Relaxed structures from a DFT study of the gas-phase oxidative addition IrCl3 + CH4 → IrH(CH3)Cl3

They can include metastable forms and fragments. Learned potentials proposed many of the starting structures.

A free molecule (1 C, 3 Cl, 4 H and 1 Ir atoms, singlet), relaxed in ωB97X-D3(BJ):
9
pbc="F F F"
Ir -0.625 0.136 -0.467
C 0.769 -0.221 0.905
H 0.584 0.694 1.509
H 0.448 -1.113 1.465
H 1.798 -0.266 0.538
Cl -1.153 -1.324 -2.002
Cl -2.42 -0.053 0.886
Cl 1.242 0.57 -1.823
H -0.644 1.576 -1.011

A free molecule (1 C, 3 Cl, 4 H and 1 Ir atoms, triplet), relaxed in ωB97X-D3(BJ):
9
pbc="F F F"
Ir -0.624 -0.474 -0.398
C 0.844 0.573 0.53
H 0.54 1.631 0.485
H 1.776 0.414 -0.026
H 0.896 0.231 1.571
Cl -0.28 -2.705 -0.46
Cl 0.32 0.068 -2.374
Cl -1.826 -0.376 1.509
H -1.647 0.637 -0.837
